- TiRuO3 (space group R-3): r2SCAN hole effective mass (harmonic mean over directions) 2.803 m_e
- CsRb2TcO4 (space group I-4): r2SCAN+rVV10 (remark: doubtful: it relaxed to a cell whose proportions differ from the given one's by over 8%) hole effective mass (harmonic mean over directions) 4.641 m_e